Calculated properties

vdW-DF-cx run on GaZnTi, (11-20) film, film thickness ~8 Å finished: work function φ = 4.68 eV
r2SCAN+rVV10 run on TaVCSe2 in P3m1, sheet, 2-layer (remark: doubtful) finished: work function φ = 4.91 eV